Computed values

Within ωB97M-V/SMD//B3LYP-D4, the first transition state in the aqueous cleavage of the Si-O bond of Si(OSiH3)3-OSiH3 (a cluster model of SiO2) by HO2⁻ (keeping its O-O bond) (3 further explicit waters, etchant at 1 mol/L, associative path; at this point: Si-O forms) is found to have a Si-O Wiberg bond order (bond to the leaving group) of 0.71, an intrinsic atomic orbital charge on the central Si of 1.90 e, an intrinsic atomic orbital charge on the leaving O of -1.00 e and a Si-O Wiberg bond order (forming bond) of 0.16.
Within LAK on r²SCAN geometries, an In atom (neighbours O at 2.13, 2.14 and 2.32 Å; H at 2.38 Å; nearest metal Zn at 2.97 Å; 2.38 Å from the defect) with the most spin in its sphere at an O vacancy holding one H (charge 0; as H on metal; the missing O was bonded to 2 In and 1 Ga; nearest metals Ga at 1.8 Å, In at 2.4 Å, In at 2.5 Å, Ga at 3.1 Å and Zn at 3.2 Å) in amorphous multicomponent oxide with In, Ga and Zn cations in a mole ratio of 3:1:2 (remark: not checked against measurements; a learned potential made the glass; it may ionize in a larger cell; the isotropic part lacks core polarization; this form is never the stable one in HSE06) is found to have an isotropic ¹¹⁵In hyperfine coupling of 7273 MHz, a principal ¹¹⁵In hyperfine value (smallest in size) of 7194 MHz, a principal ¹¹⁵In hyperfine value (middle in size) of 7196 MHz and a principal ¹¹⁵In hyperfine value (largest in size) of 7428 MHz.
the aqueous cleavage of the Si-O bond of Si(OSiH3)2(O⁻)-OSiH3 (a cluster model of SiO2 in an alkali) by HF2⁻ (3 further explicit waters, etchant at 1 mol/L, associative path) was studied in PBE0-D3(BJ)/SMD//B3LYP-D4 (remark: this method missed its lab check; continuum solvation is poor at so high a charge), where its Gibbs energy of the reactant complex relative to the separated reactants (25 °C) equals 0.5 kJ/mol, its Gibbs energy of the first transition state relative to the separated reactants (Si-F forms, 25 °C) equals 25.8 kJ/mol, its Gibbs energy of the intermediate relative to the separated reactants (adduct, 25 °C) equals 2.9 kJ/mol, its Gibbs energy of the second transition state relative to the separated reactants (Si-O breaks, 25 °C) equals 50.6 kJ/mol and its Gibbs energy of the product complex relative to the separated reactants (25 °C) equals 7.9 kJ/mol.
A loss peak (mostly the O-H stretch of OH bonded to Hf; the higher in wavenumber of 2 such) in the infrared difference spectrum (after less before, reacting groups only, field normal to the surface, 20 cm-1 line width) of the step Hf-O-H* + ZnEt2 → Hf-O-ZnEt* + C2H6 (earlier: HfCl4 binds at O-H and loses Cl as HCl, then H2O replaces the grafted group's Cl with OH, releasing HCl (three times)) on α-cristobalite SiO2(101) with 4.9 single silanols per nm² (1.6 nm² cell) was studied in r²SCAN+rVV10 (remark: not checked against measurements; the product may have lower forms), where its infrared intensity lost (per cell, as that of one line of the same height) equals 100 km/mol.
an unsupported 6-cation-layer HfO2 (001) slab cleaved from the monoclinic P21/c phase (2×1 cell, bare, doped with 1 Mg for Hf and 1 O vacancy per 53 Å² cell, dopants in the middle layers) was studied in r²SCAN+rVV10 (remark: not checked against measurements), where its solution energy (taking up rock-salt MgO and giving off monoclinic HfO2) equals 2.175 eV per Mg and its magnitude of the change on doping in the vacuum-level step equals 0.62 eV.
the reactant complex of the gas-phase oxidative addition Rh(C2H4)Cp + HBr → RhH(C2H4)CpBr (singlet) was studied in ωB97X-D3(BJ), where its entropy at 298 K and 1 bar relative to the separated reactants equals -133.6 J/(mol K) and its total Hirshfeld charge on the first reactant's atoms equals -0.17 e.
Within HSE06 on r²SCAN geometries, crystalline InGaZnO4 (R3m) at a substitutional Pb doping level of 3.1×10²¹/cm³ (In-site fraction 25%) (crystal with Ga and Zn in separate layers, periodic array of neutral dopants, at the undoped r2SCAN lattice, no spin-orbit coupling) (remark: not checked against measurements; unreliable, as the coarse k-mesh may polarize the carriers falsely; its carriers are neither clearly free nor bound) is found to have a spin splitting of the valence band edge (minority minus majority) of 0.026 eV.
Within HSE06, H_i in a-In-Ga-Zn-O (In:Ga:Zn = 10:1:1) (177-atom sample no. 6, Fermi level at the conduction band minimum, against ½H2) (remark: a learned potential made the glass; the activation energy is too high, to judge by measurements) is found to have a lowest formation energy plus long-range migration barrier (charge +1) of -0.36 eV.
Within B2GP-PLYP-D3(BJ)//ωB97X-D3(BJ), gaseous Sc(tBu)Cl2 (name: (tert-butyl)dichloroscandium) (remark: not checked against measurements) is found to have a vertical ionization energy of 8.35 eV, an adiabatic ionization energy (the cation is rearranged) of 7.61 eV, a vertical electron affinity of 0.62 eV, an adiabatic electron affinity of 1.12 eV and an anion vertical detachment energy of 1.51 eV.
The etch step (*Si)(*SiH)2SiBr + HCl(g) → (*Si)(*SiH)SiBrCl + *SiH2 (HCl breaking the Si-Si chain bond) on Si(110) with a single hydrogen atom chemisorbed on each first-layer silicon atom (1.25 nm² cell) was studied in HSE06-D3(BJ)//r²SCAN+rVV10 (remark: its k-points omit Γ, so the gap may be too wide), where its theoretical gap of the thin slab with its surface states (before the step) equals 2.51 eV, its highest occupied level of the slab (before the step, relative to vacuum) equals -5.71 eV, its lowest unoccupied level of the slab (before the step, relative to vacuum) equals -3.20 eV, its theoretical gap of the thin slab with its surface states (after the step, with any gaseous product gone) equals 2.45 eV, its highest occupied level of the slab (after the step, with any gaseous product gone, relative to vacuum) equals -5.83 eV and its lowest unoccupied level of the slab (after the step, with any gaseous product gone, relative to vacuum) equals -3.37 eV.
CH3CH2I* → CH3CHI* + H* on Ir(111) precovered with 2.9 PF3/nm² (1.03 nm² cell) was studied in harmonic transition-state theory on rev-vdW-DF2 (remark: this method missed its lab check on clean surfaces' barriers; any barrier to entering the layer is left out; further bonds break past the saddle), where its log10 of the reaction probability per collision from the gas (300 °C, if the layer doesn't block it) equals -1.6.
Within PBEsol on r²SCAN geometries, Li solute in zirconium disilicide (space group Cmcm, orthorhombic) (rich limits set by the pure elements or spontaneous vacancies, ignoring other compounds) (remark: the same calculation in r2SCAN missed its lab check) is found to have an equilibrium activation energy of diffusion by Si vacancies, from its most stable site (Zr-rich) of 1.37 eV and an equilibrium activation energy of diffusion by Si vacancies, from its most stable site (Si-rich) of 2.80 eV.
Within PBEsol on HSE06 geometries, a Mn substitutional on Ga in gallium monoarsenide (charge 0, spin 2, about C3v symmetry, nucleus: Ga with 4 As at 2.45 to 2.46 Å, 4.0 Å from the atom with the most spin, mean of 3 alike) (remark: the isotropic part lacks core polarization) is found to have an isotropic ⁶⁹Ga hyperfine coupling a of 16.6 MHz and an axial ⁶⁹Ga hyperfine coupling b (A∥ = a + 2b) of 0.09 MHz.
the aqueous cleavage of the Si-N bond of SiCl(OH)2-NHSiH3 (a cluster model of nitride with leftover Cl) by HF with H3PO4 (3 further explicit waters, etchant at 1 mol/L, its parts already together, associative path) was studied in ωB97M-V/C-PCM//B3LYP-D4 (remark: this method missed its lab check), where its Gibbs energy of the reactant complex relative to the separated reactants (25 °C) equals 15.6 kJ/mol, its Gibbs energy of the first intermediate relative to the separated reactants (adduct, 25 °C) equals 52.9 kJ/mol, its Gibbs energy of the second intermediate relative to the separated reactants (adduct, 25 °C) equals 14.2 kJ/mol, its Gibbs energy of the third transition state relative to the separated reactants (Si-F forms and 2 H transfers, 25 °C) equals 44.5 kJ/mol, its Gibbs energy of the third intermediate relative to the separated reactants (adduct, 25 °C) equals -17.0 kJ/mol and its Gibbs energy of the fourth transition state relative to the separated reactants (Si-O breaks, 25 °C) equals 29.4 kJ/mol.
Within RPBE//rev-vdW-DF2, SiH2Cl on tetragonal MoSi2(112), Si-terminated, precovered with (CH3)3CN (2.4 nm⁻²) (1.65 nm² cell) (remark: the same calculation in rev-vdW-DF2 missed its lab check on clean surfaces) is found to have a formation energy (against SiH4(g), HCl(g) and H2(g)) of -0.36 eV.
Pt in an interstitial position in Ga3AlP4 (space group P-43m, cubic) (an ordered alloy) was studied in DD-RSH-CAM (remark: a lower state may be missing; this method missed its lab check on levels), where its zero phonon line (electron capture at charge +1) equals 1.86 eV, its relaxation energy (electron capture at charge +1) equals 0.30 eV, its mean phonon energy (electron capture at charge +1) equals 27 meV, its lower bound on the Huang Rhys factor (electron capture at charge +1) equals 11.2, its classical barrier to nonradiative capture (electron capture at charge +1) equals 2.01 eV and its emission peak if radiative (electron capture at charge +1) equals 1.56 eV.